Computed values

solid Bi2(Et)4, molecular crystal, space group P21/c, 2 formula units per primitive cell; rev-vdW-DF2; mean Bi-Bi bond length 3.037 Å; average bismuth–carbon bond length 2.316 Å; nearest H–H distance between neighbouring molecules 2.19 Å; shortest C···H contact between neighbouring molecules 2.86 Å; nearest C–C distance between neighbouring molecules 3.60 Å; nearest Bi–Bi distance between neighbouring molecules 4.33 Å